Simulation summary

1. orthorhombic Ni2Si, +3% [100] uniaxial strain, lateral dimensions fixed: PBEsol mean density of states in a window of roughly ±0.4 eV centred on E_F 0.410 states/eV per atom, strain energy 6.874 meV/atom, uniaxial tensile stress (negative in compression) 6.387 GPa
2. TaIrAl2 (space group I-4m2), with the lattice vectors of TaNiAl2: PBE DOS at the Fermi level 0.536 states/eV per atom, ⟨v_F⟩ 3.633 10⁵ m/s
3. Ta6AgAl (space group Pm-3), +1.5% biaxial strain in the (001) plane: PBEsol calculated band gap 0.0 eV
4. GeSi3C3Sn (space group P3m1), under an applied pressure of 1 GPa: GFN1-xTB (tight binding) average volume per atom 14 Å³/atom
5. half-Heusler DyPtBi, (001) biaxial strain, ε = -0.5%: PBE (remark: doubtful: the cells may be in different spin or electronic states, so their differences needn't come from the stated change) strain perpendicular to the (001) plane 0.763 %
6. auricupride (Cu3Au): PBEsol formation energy -0.1 eV per atom [measured: formation enthalpy -26.8 kJ/mol, or -0.0694 eV/atom (L12)]
7. ZrO2 (space group Pca21): PBE calculated band gap 3.9 eV [measured: ZrO2 (phase not stated): band gap 5.8 eV (gate oxide)]
8. CdInAlO4 (space group R3m), +0.75% biaxial strain in the (0001) plane: PBEsol lowest Γ-point phonon frequency excluding acoustic modes (imaginary reported as negative) 69.07 cm-1
9. ordered PbS0.5Se0.25Te0.25 (space group R3m), (0001) biaxial strain, ε = -2%: PBE strain perpendicular to the (0001) plane 2.029 %
10. ordered Sc0.25In0.75N (space group P3m1): PBEsol D_calc 6.104 g/cm^3, average nearest-neighbour interatomic distance 2.131 Å, unit cell dimension a 3.535 Å, c-axis length 11.20 Å, mean In-site bond distance (CN = 4) 2.158 Å
11. AuScSe2 (space group I4_1/amd), with the lattice vectors of AgScSe2: WC mean density of states in a window of roughly ±0.2 eV centred on E_F 0.257 states/eV per atom
12. Pb2SnTiO6 (space group Pmm2): MACE-MPA-0 (machine-learned potential) lowest Γ-point phonon frequency excluding acoustic modes (imaginary reported as negative) -40.90 cm-1
13. orthorhombic Ti3Sn, +2% [010] uniaxial strain, lateral dimensions fixed: r²SCAN average nearest-neighbour interatomic distance 2.819 Å, shortest center-to-vertex distance in the Ti coordination polyhedron 2.768 Å, maximum first-shell bond length around titanium 3.120 Å
14. L10 NiCu: PBEsol (remark: doubtful) mean density of states in a window of roughly ±0.2 eV centred on E_F 1.139 states/eV per atom
15. ordered SnS0.5Se0.5 (space group Pmn2_1), uniaxial [001] strain of +0.5%: vdW-DF-C09 electron effective mass 0.17 m_0
16. Sc4O3S3 (space group P2/m): r²SCAN (remark: doubtful) hole eff. mass (directional harmonic avg.) 0.376 m_0